Calculated properties

an adlayer of atomic H on Al/Ni-terminated NiAl(110), 0.94 nm² cell by r2SCAN+rVV10//rev-vdW-DF2 (remark: not checked against measurements) -> average formation energy per adsorbate with respect to H2 gas, 1.1 adsorbates/nm² -0.45 eV, average formation energy per adsorbate with respect to H2 gas, 4.3 adsorbates/nm² -0.45 eV, average formation energy per adsorbate with respect to H2 gas, 6.4 adsorbates/nm² -0.40 eV, average formation energy per adsorbate with respect to H2 gas, 8.5 adsorbates/nm² -0.37 eV, average formation energy per adsorbate with respect to H2 gas, 10.7 adsorbates/nm² -0.32 eV, average formation energy per adsorbate with respect to H2 gas, 12.8 adsorbates/nm² -0.28 eV